DFT-r2SCAN run on PbCu3TeO7 (space group No. 62) finished: magnetic moment = 0.00 Bohr magnetons per atom
DFT-r2SCAN run on Ba6Ir5O16 (space group Cmce) finished: magnetic moment = 0.04 Bohr magnetons per atom
r2SCAN+U run on SrCuHg2F8 (space group No. 2) finished: magnetic moment = 0.08 Bohr magnetons per atom
r2SCAN+rVV10 run on C6H4CuN6O2 (space group No. 11) finished: magnetic moment = 0.00 Bohr magnetons per atom
DFT-r2SCAN run on CsPu3F9 (space group Amm2) finished: magnetic moment = 1.23 Bohr magnetons per atom
DFT-r2SCAN run on TiMnFe2 (space group No. 123) finished: magnetic moment = 1.67 Bohr magnetons per atom
DFT-r2SCAN run on Y2MnGa8 (space group No. 123) finished: magnetic moment = 0.00 Bohr magnetons per atom
DFT-r2SCAN run on Cu2FeSiSe4 (space group No. 121) finished: magnetic moment = 0.00 Bohr magnetons per atom
DFT-r2SCAN run on Sr2NiZn2P3 (space group No. 194) finished: magnetic moment = 0.03 Bohr magnetons per atom
DFT-r2SCAN run on ScCoSn (space group No. 62) finished: magnetic moment = 0.00 Bohr magnetons per atom
DFT-r2SCAN run on Zr3Zn3Al (space group Imm2) finished: magnetic moment = 0.13 Bohr magnetons per atom
r2SCAN+rVV10 run on Rb3La2PaS6 (space group C2/m) finished: magnetic moment = 0.00 Bohr magnetons per atom